DFT results

L10 VIr (#123), strained +1.8% in shear between [110] and [001] by DFT-PBEsol => mean density of states in a window of roughly ±0.2 eV centred on EF 1.083 states/eV per atom, mean Fermi velocity ⟨vF⟩ 4.479 10⁵ m/s, strain-induced change in total energy 2.293 meV per atom, shear stress 3.010 GPa